Simulation summary

Q: What does r²SCAN+rVV10 with PBEsol's Born charges and ε∞ give for anatase TiO2:Ga,H (1 Ga replacing Ti, 1 interstitial H, 16-formula-unit cell) (most stable configuration found, cell and ions fully relaxed, P1 symmetry, ideal anatase axes (a ≤ b), single-domain response at fixed strain, T = 0 K) (remark: this method missed its lab check)?
A: The dielectric constant along b between fields of ±1 MV/cm is 53.9, the induced polarization along b at 1 MV/cm (stiffer sense) is 4.66 μC/cm2, the energy storage density at 1 MV/cm along b, in the stiffer direction is 2.32 J/cm³, the P(1 MV/cm) − P(0) along the softer sense of b is 4.71 μC/cm2 and the W_st (1 MV/cm, E ∥ b, softer sense) is 2.35 J/cm³.

Q: What does ωB97M-V//ωB97X-D3(BJ) give for the gas-phase ion-pair formation e⁻ + NHEt → NEt⁺ (rearranged) + H⁻ + e⁻ (parent molecule: ethylaminyl radical) (remark: not checked against measurements)?
A: The thermodynamic threshold energy at 0 K is 9.75 eV.

Q: What does ωB97X-D3(BJ) give for gaseous BCl2(acac)⁻ (doublet, anion of: (acetylacetonato)dichloroborane)?
A: The ZPE is 3.233 eV.

Q: What does HSE06 on r²SCAN geometries give for an In atom (bonded to 4 O and 1 H; to 5 O without the defect; 1.83 Å from the defect) at an O vacancy holding one H (charge +1; as H on metal; the missing O was bonded to 2 In and 2 Zn; nearest metals Zn at 1.7 Å, In at 2.3 Å, Zn at 2.4 Å, In at 2.8 Å and Zn at 4.3 Å) in InGaZnO4 (amorphous, low density, 5.24 g/cm³) (remark: such values missed their lab check, which had only other elements; a learned potential made the glass; includes a lasting rearrangement of the glass)?
A: The ¹¹⁵In quadrupolar coupling constant C_Q is -177 MHz.

Task: estimate the transition-state theory on optB88-vdW//r²SCAN+rVV10 (no better than guessing on published processes) result for the initial uptake of PCl3 with no inhibitor on Si0.5Ge0.5(100)-(2×1), with one Cl on each dimer atom versus amorphous SiO2 with 4.1 OH per nm² (precursor at 10 Pa) (remark: r2SCAN+rVV10 missed its lab check on sticking probabilities; first steps on ideal surfaces, not a film's selectivity; one patch of a glass that a learned potential made; the limits are for a further step that takes 1 s or no time; the slab has a lower form; this approach missed its lab check on selectivity).
Answer: lower-bound Δlog₁₀(uptake rate) at 400 °C (Cl-terminated SiGe minus SiO2) -12.8, lower-bound Δlog₁₀(uptake rate) at 500 °C (Cl-terminated SiGe minus SiO2) -12.9, lower-bound Δlog₁₀(uptake rate) at 600 °C (Cl-terminated SiGe minus SiO2) -13.0, upper limit of log10(uptake rate on Cl-terminated SiGe / uptake rate on SiO2) at 400 °C -6.3, upper limit of log10(uptake rate on Cl-terminated SiGe / uptake rate on SiO2) at 500 °C -5.5 and upper limit of log10(uptake rate on Cl-terminated SiGe / uptake rate on SiO2) at 600 °C -4.9

Task: estimate the DFT-PBEsol result for hcp calcium.
Answer: lattice parameter along the a axis 3.849 angstrom and length of lattice vector c 6.357 angstrom
When it is measured, a = 3.98, c = 6.52 Å (hcp, above 450 C).

Q: What does optB88-vdW//r²SCAN+rVV10 give for B2H6 adsorbed on methylated amorphous SiO2 (a model of SiOCH), with 2.8 Si-CH3 and 1.4 OH per nm² (1.45 nm² cell) (remark: not checked against measurements; one patch of a glass that a learned potential made; the slab may have a lower form)?
A: The molecular ΔE_ads (negative for binding) is -0.55 eV.

Q: What does r²SCAN ΔSCF give for a Ga atom (neighbours O at 1.86, 1.89 and 1.90 Å; H at 1.53 Å; nearest metal In at 2.96 Å; 1.53 Å from the defect) at an O vacancy holding two H (charge 0; as two H on metals; the missing O was bonded to 3 In and 1 Ga; nearest metals Ga at 1.9 Å, In at 2.3 Å, In at 2.6 Å, In at 2.6 Å and Ga at 3.3 Å) in amorphous 2:1:2 indium-gallium-zinc oxide (remark: not checked against measurements; a learned potential made the glass)?
A: The Ga 2p binding energy relative to the average for gallium in the defect-free film is 0.20 eV.

Task: estimate the ωB97M-V//ωB97X-D3(BJ) result for the gas-phase dissociative electron attachment e⁻ + FeOF2 → FeOF + F⁻ (remark: not checked against measurements; the double hybrid and the other functionals disagree; a ground state's spin is unsure).
Answer: thermodynamic threshold energy at 0 K 0.09 eV

Q: What does r²SCAN+rVV10 give for one Sn atom on a free-standing 1H-MoS2 sheet with an O impurity on one S site of the upper surface (adsorbed state for incidence from below) (remark: this method missed its lab check)?
A: The out-of-plane position relative to the sheet center plane is -4.15 angstrom.

Q: What does DFT-HSE06 give for wurtzite-type GaN with strontium substituted on 8.33% and titanium on 8.33% of the cation sites (fully relaxed, single Ga40Sr4Ti4N48 SQS, single domain) (remark: the same calculation in r2SCAN+rVV10 missed its lab check)?
A: The 33 component of the piezoelectric strain tensor d is 3.7 pm/V, the 31 component of the piezoelectric strain tensor d is -1.6 pm/V, the 15 component of the piezoelectric strain tensor d is -3.6 pm/V and the clamped-film piezoelectric coefficient d33,f along c is 2.64 pm/V.

Task: estimate the PBEsol on HSE06 geometries result for interstitial W in monoclinic HfO2 (P21/c) (charge +1, spin 1/2, about C1 symmetry, nucleus: Hf with 7 O at 2.04 to 2.26 Å, 4.94 Å from the atom with the most spin) (remark: hardly checked against measurements for such a metal; the isotropic part lacks core polarization).
Answer: A_iso(¹⁷⁷Hf) 22.1 MHz and dipolar ¹⁷⁷Hf hyperfine coupling constant T (A∥ = a_iso + 2T) 1.22 MHz

Q: What does r²SCAN-D4//ωB97X-D3(BJ) give for the gas-phase dissociation GeF4(py) → GeF3(py) + F (py: pyridine) (remark: not checked against measurements)?
A: The bond dissociation energy D_0 is 5.31 eV.

Q: What does r²SCAN ΔSCF on r²SCAN+rVV10 geometries give for a C atom (bonded to 2 H and 2 C; one of 2 alike) of intact adsorbed BuSH on clean Ru(0001) surface (coverage 0.99 × 10¹⁴ cm⁻²) (remark: its lab check passed, but had no case like this; at best metastable, as a reacted form is lower; the hole is probably overscreened in this small cell)?
A: The C 1s core-level binding energy relative to E_F (calibrated against one experimental peak) is 284.93 eV.

Task: estimate the r²SCAN+rVV10 result for a short-circuited SrRuO3/PbTiO3/SrRuO3 (001) capacitor with a tetragonal P4mm film and SrO-terminated electrodes (25 cation planes thick, ending in TiO2, cubic perovskite SrRuO3 strained to fit the film, abrupt single-domain model, planes counted from the interface that the polarization points away from) (remark: not checked against measurements).
Answer: out-of-plane polar displacement of cations relative to anions in cation layer 13 0.22 angstrom, out-of-plane polar displacement of cations relative to anions in cation layer 14 0.28 angstrom, out-of-plane polar displacement of cations relative to anions in cation layer 15 0.22 angstrom, out-of-plane polar displacement of cations relative to anions in cation layer 16 0.28 angstrom, out-of-plane polar displacement of cations relative to anions in cation layer 17 0.23 angstrom and out-of-plane polar displacement of cations relative to anions in cation layer 18 0.28 angstrom

Q: What does rev-vdW-DF2 give for the surface reaction CCCCC_ads → CCCC_ads + C_ads at the Co/Si-terminated (100) surface of CoSi (remark: this method missed its lab check; the saddle has no imaginary mode on a rigid slab; the barrier may be too low, as DFT didn't follow the whole path)?
A: The barrier height from the adsorbed reactant to the transition state is 1.48 eV.